{"formula": "hexagonal NbSi₂", "sg": "P6₂22, No. 180", "case": "Ni in solid solution, chemical potentials bounded by the elemental phases or spontaneous vacancy formation, competing compounds not considered", "xc": "DFT-r2SCAN", "remark": "this method missed its lab check; this route is in doubt", "equilibrium activation energy Q for diffusion via Nb vacancies in the Nb-rich limit, measured from its lowest-energy site [eV]": 10.76, "Si-rich equilibrium activation enthalpy of diffusion via V_Nb, with its most stable site as the zero of energy [eV]": 6.90}
{"formula": "NbN", "sg": "P-6m2", "case": "dissolved Ir, rich limits set by the pure elements or spontaneous vacancies, ignoring other compounds", "xc": "RPBE on r²SCAN geometries", "remark": "the same calculation in r2SCAN missed its lab check", "equilibrium activation energy Q for diffusion via Nb vacancies in the Nb-rich limit, measured from its lowest-energy site [eV]": 4.91, "Nb-rich equilibrium activation enthalpy of diffusion via V_N, with its most stable site as the zero of energy [eV]": 6.14, "N-rich equilibrium activation enthalpy of diffusion via V_Nb, with its most stable site as the zero of energy [eV]": 3.00, "equilibrium activation energy Q for diffusion via N vacancies in the N-rich limit, measured from its lowest-energy site [eV]": 11.86}